With r²SCAN+rVV10, we obtain for a (041)-oriented surface of Na₂Ba₉Sn₃O₄ (sodium barium tin oxide) in Cmmm an E_surf of 0.64 J m-2.
Calculations on a (101̄4)-oriented surface of α-AlF₃ with r2SCAN meta-GGA yield an E_surf of 1.18 J m-2.